First-principles data

Q: What does r²SCAN+rVV10 give for FrGdTe2 (R-3m, rhombohedral)?
A: The E_form is -1.6 eV atom⁻¹.

Task: estimate the r²SCAN+U result for BiFeO9Se3 (P212121, orthorhombic).
Answer: electron effective mass for density of states calculations 16 m0, conduction band effective density of states Nc at 300 K 1.7e+21 per cm³, CB1–CB2 separation within the CBM spin channel 0.00 eV, hole eff. mass 8.6 m0, valence band DOS mass 9.3 m0 and Nv at 300 K 7.1e+20 per cm³